First-principles data

Q: What does DFT-r2SCAN give for orthorhombic AgAu₃Mg₂Y₃ (space group No. 38)?
A: The PDOS(EF) of yttrium 4d orbitals per eV per atom of Y is 1.22, the PDOS(EF) of silver 4d orbitals per eV per atom of Ag is 0.038 and the PDOS(EF) of gold 5d orbitals per eV per atom of Au is 0.064.

Q: What does DFT-r2SCAN give for Ba8Au3In2 (space group Cmmm)?
A: The worst-axis resistivity scaling figure of merit ρ0 × λ is 39.9 ×10⁻¹⁶ Ω m².

Task: estimate the DFT-r2SCAN result for orthorhombic AuGa₂Y (space group No. 63).
Answer: bulk modulus 100 GPa

Q: What does DFT-r2SCAN give for Y2CuGa (space group P4/mmm) (remark: metallic, and in good metals electrons carry most of the heat)?
A: The κe (Wiedemann–Franz, 300 K) is 18 W m-1 K-1, the B/G is 1.81, the longitudinal wave speed cL is 4.62 km s⁻¹, the shear wave velocity is 2.60 km s⁻¹, the mean sound velocity vm is 2.90 km s⁻¹, the Debye temperature is 308 K and the lower limit of lattice thermal conductivity is 0.70 W m-1 K-1.

Task: estimate the DFT-r2SCAN result for monoclinic Ir₂SiSr₂ (space group No. 15).
Answer: real permittivity ε′ at 633 nm 4.1 and imaginary permittivity ε″ at 633 nm 15

Q: What does DFT-r2SCAN give for orthorhombic Mg₂RuZn (space group No. 44)?
A: The shear elastic modulus is 44.5 GPa, the modulus of elasticity is 114 GPa, the negative ratio of transverse to axial strain is 0.29, the mass density is 5.70 g/cm³, the bulk modulus under hydrostatic loading is 85.8 GPa and the elastic anisotropy index Aᵁ is 2.6.

Q: What does r²SCAN+rVV10 give for orthorhombic C₈H₆Br₂CdN₄ (space group No. 63)?
A: The mass density is 2.64 g/cm³.

Task: estimate the r²SCAN+rVV10 result for monoclinic Cl₄Fr₃Tl (space group No. 13).
Answer: EFG Vzz (Tl) -1.48 ×10²¹ V/m² and η of the EFG at Tl 0.86

Task: estimate the DFT-r2SCAN result for orthorhombic Fe₆SnV₅ (space group No. 71).
Answer: density of states at the Fermi level 0.70 per eV per atom

Q: What does DFT-r2SCAN give for Zr4C3 (space group C2/m)?
A: The PDOS(EF) of zirconium 4d orbitals per eV per atom of Zr is 0.37 and the PDOS(EF) of carbon 2p orbitals per eV per atom of C is 0.063.

Q: What does DFT-r2SCAN give for rhombohedral BaCuGaMg (space group No. 160)?
A: The PDOS(EF) of barium 5d orbitals per eV per atom of Ba is 0.93, the PDOS(EF) of copper 3d orbitals per eV per atom of Cu is 0.070, the PDOS(EF) of gallium 4s orbitals per eV per atom of Ga is 0.018 and the PDOS(EF) of gallium 4p orbitals per eV per atom of Ga is 0.46.

Q: What does r²SCAN+U give for MnAl2TeO8 (space group Cmmm)?
A: The mean Bader effective charge QB of Mn is 2.07 e, the mean Bader effective charge QB of Al is 2.60 e, the mean Bader effective charge QB of Te is 3.51 e and the mean Bader effective charge QB of O is -1.35 e.

Task: estimate the DFT-r2SCAN result for K2RhCl2F4 (space group I4/mmm).
Answer: mean Bader effective charge QB of K 0.90 e, mean Bader effective charge QB of Rh 1.74 e, mean Bader effective charge QB of Cl -0.51 e and mean Bader effective charge QB of F -0.63 e

Q: What does DFT-r2SCAN give for rhombohedral AuF₆Zn (space group No. 148)?
A: The m* of holes parallel to the (001) plane is 4.9 mₑ and the hole eff. mass (c direction) is 2.6 mₑ.

Task: estimate the DFT-r2SCAN result for orthorhombic GeMnRh (space group No. 46).
Answer: n(Mn 3d) per atom summed over filled states 5.5, EF-referenced center of mass of the occupied Mn 3d partial DOS -3.28 eV, n(Rh 4d) per atom summed over filled states 8.4, EF-referenced center of mass of the occupied Rh 4d partial DOS -3.11 eV, n(Ge 4s) per atom summed over filled states 1.4 and EF-referenced center of mass of the occupied Ge 4s partial DOS -9.82 eV

Q: What does DFT-r2SCAN give for orthorhombic F₈Pb₂Zr (space group No. 62)?
A: The computed smallest same-k valence-to-conduction gap with SOC is 5.41 eV.